At the HSE06 ΔSCF on r2SCAN geometries level, an O atom (neighbours Ga at 1.92 Å (which has 6 O), Ga at 2.04 Å (5 O), In at 2.12 Å (6 O), In at 2.28 Å (6 O)) in amorphous phase of In-Ga-Zn-O with 1:4:1 cation stoichiometry (non-defective cell, melt-quench realization 8) (remark: not checked against measurements; a learned potential made the glass) shows an E_B(O 1s) − ⟨E_B(O 1s, defect-free film)⟩ of -0.29 eV.

At the HSE06 ΔSCF on r2SCAN+rVV10 geometries level, an O atom (in C3H8AlO2; bonded to H and Al) of the adsorbed product of the step O-AlMe(OiPr)* + H2O → O-Al(OH)(OiPr)* + CH4 (earlier: AlMe2(OiPr) monomer binds at O-H and loses Me as CH4) on (-111)-oriented monoclinic HfO₂ after surface hydroxylation (2.3 × 10¹⁴ terminal and 2.3 × 10¹⁴ bridging OH groups/cm²) (surface concentration Γ = 0.76 nm⁻²) (remark: not checked against measurements; the product may have lower forms) shows an O 1s CLS relative to O coordinated to 2 H in an isolated H₂O molecule of -2.97 eV.

According to r2SCAN ΔSCF on r2SCAN+rVV10 geometries, an O atom (bonded to C, and to Ti of the surface) of intact adsorbed MeCHO on hydroxylated anatase TiO2(001), with 4.7 terminal OH per nm² (coverage 0.78 per nm²) (remark: not checked against measurements; the real surface's full reconstruction is left out; at best metastable, as a reacted form is lower; less sure, as electrons probably drifted into a level that the hole pulls down) has a core-level O 1s binding-energy shift (relative to O bonded to C in gaseous MeCHO) of -0.10 eV and a final-state (screening) part of the O 1s shift (relative to O bonded to C in gaseous MeCHO) of -1.89 eV.

According to HSE06 ΔSCF, an O atom (bonded to 1 H at 0.96 Å and 2 Al at 1.80 to 1.88 Å; bonded to the added H; 3.0 Å into the amorphous Al2O3 from the interface) at an O vacancy with added 2 H (charge +4; 2.4 Å into the amorphous Al2O3 from the interface) in a stack of bilayer of a-Al₂O₃ on top of a-SiO₂ (remark: atoms' shifts narrowly missed their lab check; one small model of the interface; includes a wider rearrangement of the stack; an unsure alignment; atoms move off their sites; the passivant doesn't stay bonded at the defect) has an O 1s core-level shift relative to the same atom in the defect-free structure of 3.82 eV.

According to r2SCAN ΔSCF on HSE06 geometries, an O atom (bonded to 2 Si at 1.61 to 1.70 Å with an angle of 160°; 1.7 Å from the defect's centre; at the Si/SiO2 interface at the channel's lower face) at a Si dangling bond (backed by two Si and one O) (charge -1; 0.1 Å into the Si from the Si/SiO2 interface at the channel's lower face) in a stack of ZrO2/SiO2 on Si(001) (remark: atoms' shifts narrowly missed their lab check; one small model of the interface) has an O 1s core-level shift relative to the same atom in the defect-free structure of -1.03 eV.

According to r2SCAN ΔSCF on HSE06 geometries, an O atom (bonded to 2 Si at 1.63 to 1.66 Å with an angle of 130°; 3.4 Å from the defect's centre; 0.8 Å into the amorphous SiO2 from the interface) at a Si dangling bond (backed by three Si) (charge 0; spin moment 1 μB; 0.8 Å into the Si0.75Ge0.25 from the interface) in a stack of SiO₂ on strained Si₀.₇₅Ge₀.₂₅(001) lattice-matched in plane to Si (remark: atoms' shifts narrowly missed their lab check; one small model of the interface; the alloy is an ordered stand-in; the mean of any spin-split line) has an O 1s core-level shift relative to the same atom in the defect-free structure of -0.01 eV.

At the PBEsol ΔSCF on r2SCAN geometries level, an O atom (bonded to 1 Al at 1.71 Å and 1 Ta at 1.90 Å with an angle of 139°; 2.0 Å into the amorphous Al2O3 from the electrode's outer plane) in a stack of Al₂O₃ (amorphous) contacted on both sides by TaN(001) (remark: atoms' shifts narrowly missed their lab check; one small model of the interface; the stack has a lower, rebuilt form; the shift's zero is unsure by a few tenths of an eV) shows an O 1s XPS chemical shift referenced to the average binding energy of amorphous Al₂O₃ sites 3 to 5.5 Å from the metal of -1.69 eV, an O 1s ΔBE (initial state only, vs. the a-Al₂O₃ average taken 3–5.5 Å from the metal) of -0.72 eV and a core-hole screening contribution to the O 1s shift with respect to the average line in the amorphous Al₂O₃ between 3 and 5.5 Å from the metal of -0.97 eV.

At the HSE06 ΔSCF level, an O atom (bonded to 2 Si at 1.60 to 1.72 Å with an angle of 149°; 2.4 Å from the defect's centre; 0.2 Å into the Si from the interface) at interstitial H (charge -1; 0.1 Å into the amorphous Si4O5N2 from the interface) in a stack of Si₄O₅N₂/Si(001) interface (remark: atoms' shifts narrowly missed their lab check; one small model of the interface; includes this model's interface dipole) shows an O 1s core-electron binding energy shift (ΔCEBE), zeroed at the interior average of the amorphous Si₄O₅N₂ film without the defect of -1.58 eV.

According to LAK ΔSCF on r2SCAN geometries, an O atom (neighbours Zn at 1.93 Å (which has 4 O), Zn at 1.94 Å (4 O), Zn at 1.96 Å (4 O), Zn at 2.05 Å (5 O); 2.56 Å from the defect) at an O vacancy (charge 0; the missing O was bonded to 1 Ga and 3 Zn; nearest metals Ga at 1.4 Å, Zn at 1.6 Å, Zn at 2.2 Å, Zn at 2.3 Å and Zn at 3.2 Å) in amorphous oxide of Ga and Zn in the atomic ratio 1:2 (remark: not checked against measurements; a learned potential made the glass) has an E_B(O 1s) − ⟨E_B(O 1s, defect-free film)⟩ of -0.36 eV.

At the PBEsol ΔSCF on r2SCAN geometries level, a pair made of substitutional silicon on the lanthanum site and an interstitial hydrogen atom in A-La₂O₃ (charge 0, atom: O with 5 La at 2.40 to 2.83 Å, 3.7 Å from the defect) (remark: such values missed their lab check) shows an O 1s core-level shift relative to the same site in the perfect crystal of -0.26 eV and an O 1s binding energy minus its site-averaged value in the defect-free lattice of -0.52 eV.

At the HSE06 ΔSCF level, an O atom (bonded to 3 Hf at 1.95 to 2.78 Å; 2.6 Å from the defect's centre; 7.2 Å into the amorphous HfO2 from the interface) at an O vacancy (charge +2; 5.3 Å into the amorphous HfO2 from the interface) in a stack of HfO₂/Si(001) interface (remark: atoms' shifts narrowly missed their lab check; one small model of the interface; includes a wider rearrangement of the stack; atoms move off their sites; the defect has rebonded away from its first site; not converged with the cell's size) shows an O 1s core-electron binding energy shift (ΔCEBE), zeroed at the interior average of the amorphous HfO₂ film without the defect of 0.01 eV.

According to r2SCAN ΔSCF on HSE06 geometries, an O atom (bonded to 1 Si at 1.68 Å and 2 Hf at 2.15 to 2.40 Å; bonded to the added Si; 1.3 Å into the amorphous HfO2 from the interface) at an In dangling bond (backed by two As and one O) with Si in place of the In (charge +1; spin moment 1 μB; 0.1 Å into the InAs from the interface) in a stack of HfO₂ on InAs(001) with In termination (remark: atoms' shifts narrowly missed their lab check; one small model of the interface; the mean of any spin-split line) has an O 1s core-electron binding energy shift (ΔCEBE), zeroed at the interior average of the amorphous HfO₂ film without the defect of 0.66 eV.

According to HSE06 ΔSCF, an O atom (bonded to 1 Si at 1.59 Å and 1 Hf at 1.97 Å with an angle of 129°; 3.0 Å from the defect's centre; 0.3 Å into the amorphous SiO2 from the SiO2/HfO2 interface nearest the channel's upper face) at an O vacancy (charge 0; 0.9 Å into the amorphous HfO2 from the SiO2/HfO2 interface nearest the channel's upper face) in a stack of HfO2/SiO2 on Si(110) (remark: atoms' shifts narrowly missed their lab check; one small model of the interface) has an O 1s binding energy shift with respect to the average peak position within the amorphous SiO₂ on top of the channel without the defect of -1.51 eV.

According to r2SCAN ΔSCF on r2SCAN+rVV10 geometries, an O atom (bonded to C, and to Ta of the surface) of intact adsorbed EtCOOH on distorted, bare (100) slab of cubic TaN (surface concentration Γ = 0.65 nm⁻²) (remark: not checked against measurements; the thin slab distorts; the surface is metastable, as it has a lower form; the slab is probably too thin, so it may be 0.4 eV off; at best metastable, as a reacted form is lower) has a core-level O 1s binding-energy shift (relative to O bonded to C in gaseous EtCOOH, after adding the adsorbate-free surface's work function) of -2.95 eV, an initial-state part of the O 1s shift (relative to O bonded to C in gaseous EtCOOH, after adding the adsorbate-free surface's work function) of -0.02 eV and a final-state (screening) part of the O 1s shift (relative to O bonded to C in gaseous EtCOOH, after adding the adsorbate-free surface's work function) of -2.93 eV.

According to PBEsol ΔSCF on HSE06 geometries, an O atom (bonded to 2 Al at 1.80 to 1.96 Å and 1 Ge at 1.89 Å; 2.1 Å from the defect's centre; 1.8 Å into the amorphous Al2O3 from the interface) at a Ge dangling bond (backed by three Ge) with added F (charge 0; 0.4 Å into the amorphous Al2O3 from the interface) in a stack of Al₂O₃/Ge(001) interface (remark: atoms' shifts narrowly missed their lab check; one small model of the interface; the defect has rebonded away from its first site) has an O 1s core-electron binding energy shift (ΔCEBE), zeroed at the interior average of the amorphous Al₂O₃ film without the defect of -0.48 eV, an oxygen 1s chemical shift excluding final-state screening, referred to the average photoemission line inside the amorphous Al₂O₃ film without the defect of 0.49 eV and a core-hole relaxation contribution to the O 1s chemical shift vs. the defect-free a-Al₂O₃ interior average of -0.97 eV.

According to r2SCAN ΔSCF, an O atom (neighbours Ga at 1.85 Å (which has 4 O), Zn at 2.09 Å (5 O), In at 2.10 Å (4 O); 3.0 Å from the defect) at an O vacancy holding one H (charge +1; as H on metal; the missing O was bonded to 3 In and 1 Ga; nearest metals Ga at 1.9 Å, In at 2.3 Å, In at 2.5 Å, In at 2.8 Å and In at 3.5 Å) in amorphous phase of In-Ga-Zn-O with 10:1:1 cation stoichiometry (remark: not checked against measurements; a learned potential made the glass; without the cell's charged background, about 0.2 eV higher per unit of positive charge) has an E_B(O 1s) − ⟨E_B(O 1s, defect-free film)⟩ of 0.61 eV.